Simulation summary

PBEsol on r2SCAN+rVV10 geometries gives an orthorhombic (Pca2_1) Hf0.5Zr0.5O2(001) ferroelectric capacitor with Au(111) electrodes at zero bias (8 cation planes thick, ordered alloy, fcc Au strained to fit the film, abrupt single-domain model, polarization counted from cubic fluorite, polarized from bottom to top, with one O moved from the film's outermost layer into the electrode at the top interface, one per 79 Å², neutral cell) (remark: the same calculation in r2SCAN+rVV10 missed its lab check; an electrode reconstructed; the defect may be spread over several sites) an energy to remove that O from the film and insert it into the electrode of 3.59 eV.
LAK ΔSCF on r2SCAN geometries gives a Zn atom (neighbours O at 1.85, 1.92 and 1.94 Å; nearest metal Ga at 2.90 Å; 2.46 Å from the defect) at an O vacancy (charge +2; the missing O was bonded to 3 In and 1 Zn; nearest metals In at 2.3 Å, In at 2.3 Å, Zn at 2.5 Å, In at 2.5 Å and Ga at 3.4 Å) in amorphous In-Ga-Zn oxide (In:Ga:Zn = 3:2:1) (remark: not checked against measurements; a learned potential made the glass; includes a lasting rearrangement of the glass; without the cell's charged background, about 0.2 eV higher per unit of positive charge) a XPS chemical shift ΔE_b of the Zn 2p level relative to its mean in the defect-free film of 0.63 eV.
ωB97M-V/SMD//B3LYP-D4 with 12 explicit outer waters predicts that the water-solvated [Te(H3SiO4)(OH)3(H2O)] complex (square pyramidal, singlet, ligand bound by 1 O, protonated at O ×3; ligand, in any protonation state: silicate) has a combined IAO charge of all outer-sphere H2O molecules of 0.14 e.
ωB97X-D3(BJ) gives gaseous SiBr3SiBrF2 a dipole moment of 0.82 D.
r2SCAN gives an O atom (bonded to 1 In and 3 Ga; 2.38 Å from the defect) at an O vacancy holding two H (charge 0; as two H on metals; the missing O was bonded to 1 In and 2 Ga; nearest metals Ga at 2.0 Å, Ga at 2.2 Å, In at 2.3 Å, Ga at 2.8 Å and Ga at 3.5 Å) in amorphous In-Ga oxide (In:Ga = 1:2) (remark: such values missed their lab check; a learned potential made the glass) a C_Q(¹⁷O) of 1.96 MHz and an asymmetry parameter η of the electric field gradient tensor of 0.80.
TASK gives In on Si's site near the interface of amorphous SiO2 on amorphous InGaZnO4 (2.1 Å into the amorphous SiO2 from interface 2, at a site bonded to 4 O) (remark: one site in one model; one charge is only metastable; includes a wider rearrangement of the stack; not converged with the cell's size; the same calculation in HSE06 missed its lab check) an E(0/-1) − E_V, with E_V of amorphous InGaZnO4 of -0.13 eV.
r2SCAN gives a defect pair of a nitrogen atom occupying an oxygen lattice site and a silicon atom occupying a hafnium lattice site in HZO (HfZrO4) (space group #7) (polar orthorhombic phase, Hf and Zr in alternate (001) planes, charge +2, at a 4-fold site of O, C1 symmetry, atom: the defect's N, with 1 O, 1 Si and 1 Zr as neighbours) a maximum eigenvalue of the atom's 3×3 on-site Hessian block (all other atoms frozen) of 31.6 eV/Å², an on-site force constant along the intermediate principal axis (all other atoms fixed) of 23.0 eV/Å² and a self-force constant along the softest principal axis with the rest of the lattice frozen of 6.68 eV/Å².
rev-vdW-DF2 gives Ir(acac)3* → Ir(acac)2* + acac* on H-precovered Ir(211) (5.5 H/nm²) (1.82 nm² cell, acac: acetylacetonate) (remark: this method missed its lab check on clean surfaces' barriers; DFT didn't follow the whole path) a forward activation barrier from the adsorbed reactant of 1.21 eV.